P substituting for Al at the (211) twin boundary in θ-CuAl₂, 1 solute atom per 0.74 nm²
functional: r2SCAN
remark: not checked against measurements; the solute relaxes over 1 Å off that site
segregation energy from a substitutional site in bulk CuAl2 (negative if bound) (most stable site): -0.34 eV